[r2SCAN+rVV10] (111)-oriented silicon with hydrogen surface termination outside the reaction site, band of the symmetric Si-H stretch of SiH2 bonded to two Si (one mode per cell) at the reacting site after the step Si2H6(g) → Si2H5* + H* (at two neighbouring top atoms (bare Si and bare Si)), computational cell 1.2 nm² in area (remark: not checked against measurements; the product may have lower forms): infrared intensity per cell for polarization perpendicular to the surface = 1.6 km/mol
[rev-vdW-DF2] alpha-cristobalite SiO₂ (101) surface carrying 4.9 × 10¹⁴ single silanols/cm², band of the symmetric Mo-Cl stretch of Cl bonded to Mo (one mode per cell) at the reacting site before the step O-MoCl4* + AlMe3 → O-MoMeCl3* + AlMe2Cl (earlier: MoCl5 binds at O-H and loses Cl as HCl), computational cell 1.6 nm² in area (remark: not checked against measurements): infrared intensity per cell for polarization perpendicular to the surface = 18 km/mol